Calculations on grain boundary diffusion of Cl along the Σ3(112)[1-10] symmetric tilt boundary of fcc Cu with r²SCAN (remark: this method missed its lab check) yield a segregation energy relative to the most stable site in bulk Cu (negative = favourable) of -0.64 eV.
With r²SCAN, we obtain for S diffusion along the coincidence interface of Cu(111) with N-terminated wurtzite AlN(000-1) (13:9 coincidence cell, rotation angle 13.9°, AlN strained by -2.2% and -2.2%) (remark: this method missed its lab check; an idealized interface; the cell's two interfaces act on each other across the thin layer) a segregation energy relative to the most stable site in bulk Cu (negative = favourable) of -0.68 eV.
With r²SCAN, we obtain for magnesium interfacial diffusion at the coincidence-lattice interface of Cu(111) against Ru(0001) (13:12 surface cells in registry, relative rotation 16.1°, ruthenium strained by -2.7% and -2.7%) (remark: this method missed its lab check; an idealized interface) a segregation energy relative to the most stable site in bulk Cu (negative = favourable) of -0.22 eV.
With r²SCAN, we obtain for N diffusion along the coincidence interface between Cu (111) and the O-terminated (0001) face of α-quartz SiO₂ (4:1 coincidence cell, rotation angle 0°, SiO₂ strained by 2.8% and 2.8%) (remark: this method missed its lab check; an idealized interface; some host atoms leave their sites in the lowest form) a segregation energy relative to the most stable site in bulk Cu (negative = favourable) of -0.62 eV.
With PBEsol, we obtain for W transport along the coincidence interface of Cu(111) with β-Si₃N₄(0001) (9:1 coincidence cell, rotation angle 0°, Si₃N₄ strained by -0.3% and -0.3%) (remark: the same calculation in r2SCAN missed its lab check; an idealized interface) a segregation energy relative to the most stable site in bulk Cu (negative = favourable) of -0.49 eV.
With r²SCAN, we obtain for diffusion of Sn along the Cu(111)–α-Al₂O₃(0001) coincidence boundary, Al₂O₃ being Al-terminated (13:4 coincidence cell, rotation angle 13.9°, Al₂O₃ strained by -4.2% and -4.2%) (remark: this method missed its lab check; an idealized interface; metastable, as the host can rebuild around the defect; the cell's two interfaces act on each other across the thin layer) a segregation energy relative to the most stable site in bulk Cu (negative = favourable) of -0.98 eV.
With r²SCAN, we obtain for Zn diffusion along the coincidence interface of Cu(001) with TiN(001) (13:9 coincidence cell, rotation angle 33.7°, TiN strained by 1.5% and 1.5%) (remark: this method missed its lab check; an idealized interface) a segregation energy relative to the most stable site in bulk Cu (negative = favourable) of -0.13 eV.
With r²SCAN, we obtain for P diffusion along the coincidence interface of Cu(111) with bcc Ta(110) (matched at 14:10 surface cells, rotated by 10.2°, Ta strained by 3.1% and -2.7%) (remark: this method missed its lab check; an idealized interface) a segregation energy relative to the most stable site in bulk Cu (negative = favourable) of -0.80 eV.